We ran HSE06 on Hf on Al's site next to Zn on Al's site in alpha-Al2O3 (R-3c) (charge +1, spin 1/2, about C1 symmetry, nucleus: O with 4 Al at 1.86 to 1.99 Å, 2.4 Å from the atom with the most spin) (remark: HSE06, which gave the structure, may spread the hole too far) and found that its isotropic ¹⁷O hyperfine coupling a is -12.1 MHz, its axial ¹⁷O hyperfine coupling b (A∥ = a + 2b) is -15.1 MHz, its quadrupole coupling eQVzz/h of ¹⁷O is 2.74 MHz, its field-gradient asymmetry η is 0.40, its net spin on the atom (in its Voronoi cell) is 0.087 electrons and its net s spin on the atom (in its PAW sphere) is 0.002 electrons.
We ran HSE06 on the lanthanum-tungsten pair (La_Hf–W_Hf) in baddeleyite-type HfO₂ (charge +2, spin 1/2, about C1 symmetry, nucleus: O with 1 O at 2.09 Å and 4 Hf at 2.19 to 2.56 Å, with the most spin) and found that its isotropic ¹⁷O hyperfine coupling a is -73.1 MHz, its axial ¹⁷O hyperfine coupling b (A∥ = a + 2b) is -82.0 MHz, its quadrupole coupling eQVzz/h of ¹⁷O is -7.63 MHz, its field-gradient asymmetry η is 0.06, its net spin on the atom (in its Voronoi cell) is 0.503 electrons and its net s spin on the atom (in its PAW sphere) is 0.012 electrons.
We ran r²SCAN on HSE06 geometries on ruthenium replacing zirconium in monoclinic ZrO₂ (P2₁/c, no. 14) (charge +1, spin 3/2, about C1 symmetry, nucleus: O with 1 Ru at 1.93 Å and 2 Zr at 2.12 Å, 1.93 Å from the atom with the most spin) (remark: in a test radical the isotropic part was over 25% off the all-electron value) and found that its isotropic ¹⁷O hyperfine coupling a is -5.61 MHz and its axial ¹⁷O hyperfine coupling b (A∥ = a + 2b) is -4.16 MHz.